r2SCAN-D4//ωB97X-D3(BJ) predicts that gaseous TeMe(OtBu) (name: (tert-butoxo)(methyl)tellurium) (remark: not checked against measurements) has a vertical ionization energy of 7.60 eV, an adiabatic ionization energy of 7.27 eV, an adiabatic electron affinity of 0.74 eV and an anion vertical detachment energy of 1.66 eV.